Mg1 Mn4 Ni1 O12 Sr2 [No. 12] by HSE => computed electronic band gap 3.22 eV
Er7 In6 O24 Tl3 [No. 148] by r²SCAN (remark: 4f levels left out) => computed electronic band gap 1.77 eV
C1 Si1 [No. 62] by GW (G0W0@r2SCAN) => computed electronic band gap 3.66 eV; vs lab value: C1 Si1 (4H, P63mc): band gap = 3.3 eV
As7 Li1 Na6 S14 Sc14 [No. 148] by HSE => computed electronic band gap 0.75 eV
γ-In2Se3 [No. 169] by TASK => computed electronic band gap 2.36 eV; vs lab value: band gap = 2.0 eV (γ, approximate)
In2SnBi2 [C2/m] by r2SCAN+rVV10 => computed electronic band gap 0.00 eV
La1 Si1 Zn3 [No. 107] by r²SCAN => computed electronic band gap 0.00 eV
CaGe3Se4 [P1] by B3LYP => computed electronic band gap 2.22 eV